We ran r²SCAN ΔSCF on r²SCAN+rVV10 geometries on a Si atom (in C7H9O2Si; bonded to 2 O and C, and to O of the surface) of the adsorbed product of the step O-SiPh(OMe)2* + H2O → O-SiPh(OH)(OMe)* + MeOH (earlier: SiPh(OMe)3 binds at O-H and loses OMe as MeOH) on α-cristobalite SiO2(101) with 4.9 single silanols per nm² (coverage 0.61 per nm²) (remark: its lab check passed, but had no case like this; the product may have lower forms) and found that its Si 2p3/2 core-electron binding energy (CEBE) from the adsorbate-free substrate's vacuum level on a scale anchored to one measured line is 107.70 eV, its ΔE$_B$(Si 2p3/2) relative to the substrate line is -0.94 eV, its initial-state term of ΔE$_B$(Si 2p3/2) relative to the substrate line is -0.74 eV and its Si 2p3/2 core-level shift from the substrate line (final-state part only) is -0.20 eV.
When a surface Si atom (bonded to Cl and 2 Si, and to O of the adsorbate; 1.9 Å below the adsorbate-free surface's top heavy atom) beside reacted CF3COOH (inserted into a surface Si-Si bond) on Cl/Si(100)-(2×1) (1 ML, one Cl per dimer atom) (surface coverage 0.85 nm⁻²) is calculated with HSE06 ΔSCF on r²SCAN+rVV10 geometries (remark: other products may be lower), the Si 2p3/2 core-electron binding energy (CEBE) from the adsorbate-free substrate's vacuum level on a scale anchored to one measured line is 106.72 eV and the ΔE$_B$(Si 2p3/2) relative to the substrate line is 1.65 eV.
When a surface Si atom (bonded to 3 Co and Si, and to N of the adsorbate; level with the adsorbate-free surface's top heavy atom) beside intact adsorbed Sn(NMe2)4 on bare CoSi2(111), ending in a Si-Co-Si trilayer (coverage 0.91 per nm²) is calculated with PBEsol ΔSCF on r²SCAN+rVV10 geometries (remark: its lab check passed, but had no case like this; partly dissociated, with a bond stretched by over 18%; at best metastable, as a reacted form is lower), the Si 2p3/2 XPS peak position on a Fermi-referenced binding-energy scale calibrated with one measured line is 99.53 eV and the ΔE$_B$(Si 2p3/2) relative to the substrate line is -0.05 eV.
When a surface Si atom (bonded to 4 Ni and Si, and to Ni of the adsorbate; level with the adsorbate-free surface's top heavy atom) beside reacted Ni(CO)4 (split into C3NiO3 (on Ni and Si) and CO (on Ni)) on clean NiSi(010) (Pnma setting, b the shortest axis) (surface coverage 0.89 nm⁻²) is calculated with r²SCAN ΔSCF on r²SCAN+rVV10 geometries (remark: its lab check passed, but had no case like this; the thin slab distorts; the surface is metastable, as it has a lower form; other products may be lower), the Si 2p3/2 XPS peak position on a Fermi-referenced binding-energy scale calibrated with one measured line is 99.46 eV, the ΔE$_B$(Si 2p3/2) relative to the substrate line is -0.11 eV, the initial-state term of ΔE$_B$(Si 2p3/2) relative to the substrate line is 0.03 eV and the Si 2p3/2 core-level shift from the substrate line (final-state part only) is -0.14 eV.